K2PtC6N6 in P-31m, As substituting for C, 1 in 18 by optB86b-vdW -> total magnetization of the cell 1 μ_B, largest on-site spin moment 0.416 μ_B
LaPtI, Te substituting for I in a sheet, 1 in 8 by MGGAC -> total magnetization of the cell 0.999 μ_B, largest on-site spin moment 0.071 μ_B
Ag3PtF7 in Cm, neutral Ag vacancy (3-fold site), 33-atom cell by DFT-r2SCAN -> total magnetization of the cell 1 μ_B, largest on-site spin moment 0.266 μ_B
CdZn2Se3 in I-4m2, No. 119, silver incorporated on the cadmium sublattice (Ag_Cd), 1 of 5 replaced by r2SCAN+D3(BJ)-ATM (remark: doubtful: the moment doesn't fit the electron count, so bands are partly filled on this k-mesh) -> total magnetization of the cell 0.852 μ_B, largest on-site spin moment 0.114 μ_B
FePS in P21/c, No. 14, silicon incorporated on the phosphorus sublattice (Si_P), x_Si = 25% by r2SCAN+rVV10 -> total magnetization of the cell 1 μ_B, largest on-site spin moment 1.115 μ_B
YSiTe3 in P-31m, Sb substituting for Te, 1 in 18 by r2SCAN+D3(BJ) -> total magnetization of the cell 1 μ_B, largest on-site spin moment 0.270 μ_B
NaRaIrH6 in F-43m, neutral O interstitial, 36-atom cell by DFT-r2SCAN -> total magnetization of the cell 2 μ_B, largest on-site spin moment 1.382 μ_B
InNbO4 in Pnc2, neutral In-on-Nb antisite, 24-atom cell by HLE16 -> total magnetization of the cell 2 μ_B, largest on-site spin moment 0.730 μ_B
wurtzite BP in P63mc, Ni substituting for B, 1 in 36 by r2SCAN+rVV10 (remark: doubtful: the moment doesn't fit the electron count, so bands are partly filled on this k-mesh) -> total magnetization of the cell 1.113 μ_B, largest on-site spin moment 0.498 μ_B
Cs2MnSe2 in Ibam, No. 72, neutral manganese vacancy (V_Mn), 30-atom host supercell by r2SCAN+rVV10 (remark: not the ground state) -> total magnetization of the cell 23 μ_B, largest on-site spin moment 4.406 μ_B
TiMnO4 in P21/c, neutral Ti-on-Mn antisite, 36-atom cell by DFT-PBEsol -> total magnetization of the cell 3 μ_B, largest on-site spin moment 2.386 μ_B
Sc2CdSnO6 in R3, Ti substituting for Sc (site 2 of 2), 1 in 8 by DFT-PBEsol (remark: doubtful) -> total magnetization of the cell 0.481 μ_B, largest on-site spin moment 0.268 μ_B